DFT results

The (010) surface of Ta3N5 (space group Cmcm) (10.2 Å film) was studied in PET-OMAD-S+D3(BJ) (machine-learned potential), where its E_surf equals 2.17 J/m2. A (110)-oriented surface of titanium tungsten silicide TiWSi4 (space group #22) (6.1 Å thin film) was studied in DFT-PBE, where its E_surf equals 2.35 J/m2. The (001) surface of HfTiO4 (space group C2/m) (6.5 Å film) was studied in PET-OMat-S (machine-learned potential), where its E_surf equals 1.09 J/m2. Within DFT-PBEsol, a (010)-oriented surface of palladium platinum cobalt oxide PdPt2Co3O6 (space group #12) (12.7 Å thin film) is found to have an E_surf of 1.75 J/m2. Within DFT-PBEsol, the (11-20) surface of AuAlO2 (space group R-3m) (5.8 Å film) is found to have an E_surf of 1.33 J/m2. Within DFT-PBEsol, the (001) surface of Zr (space group Fm-3m) (4.5 Å film) is found to have an E_surf of 1.43 J/m2. In the lab, Zr (α (hcp), P63/mmc) shows a mean surface energy of 1.9 J/m². Within DFT-PBEsol, a (010)-oriented surface of GeCSi6 (space group #8) (5.6 Å thin film) (remark: doubtful: it includes the strain energy of another functional's geometry) is found to have an E_surf of 1.33 J/m2. A (0001)-oriented surface of hcp Cu (6.2 Å thin film) was studied in DFT-PBEsol, where its E_surf equals 1.65 J/m2. Experimentally, Cu (Fm-3m) has a mean surface energy of 1.67 J/m² (near melting point).